First-principles data

r2SCAN predicts that CoGe$_{13}$Si$_{17}$P (P1) has an average Co Bader charge of -0.07 e, an average Ge Bader charge of -0.17 e, an average Si Bader charge of 0.19 e and an average P Bader charge of -0.90 e.
r2SCAN predicts that Ni$_6$SnS$_2$ (I4mm) has a D(E$_F$) with spin-orbit interaction of 0.56 per eV per atom.
r2SCAN+rVV10 predicts that C$_{17}$H$_{12}$ClN$_3$O$_5$ (P$\bar{1}$) has a DOS effective mass m$_d$* of the conduction band of 10 m_0, a 300 K effective density of conduction-band states N$_C$ of 8.5e+20 cm⁻³, an energy of the next conduction band above the lowest one of 0.00 eV, a hole effective mass m$_p$* of 8.6 m_0, a density of states effective mass of holes of 9.3 m_0 and a valence band effective density of states N$_v$ at 300 K of 7.2e+20 cm⁻³.
r2SCAN+U shifted to the HSE06 gap predicts that Zn2Fe3RhO8 (R-3m) has a refractive index extrapolated to infinite wavelength of 2.25, a high-frequency dielectric constant ε$_∞$ of 5.04, a RI at 589 nm of 2.39, a static electronic birefringence of 0.078, an optical birefringence at 589 nm of 0.143 and a lowest photon energy with direct absorption coefficient α$_{dir}$ ≥ 1 μm⁻¹ of 2.54 eV.
HSE06 predicts that C$_{14}$H$_{20}$Co$_3$N$_{22}$O$_{10}$ (P$\bar{1}$) has a computed energy gap of 3.77 eV.
r2SCAN+rVV10 gives lithium propionate (C$_3$H$_5$LiO$_2$) (P2$_1$/c) a bulk modulus K of 14 GPa.
r2SCAN predicts that La$_{11}$Pd$_4$Al$_9$ (Cmmm) has a total magnetic moment per atom of 0.00 μB/atom.
r2SCAN+rVV10 gives Cs2Rb2CdSb2 (R-3m) a volume of 51.7 Å³/atom.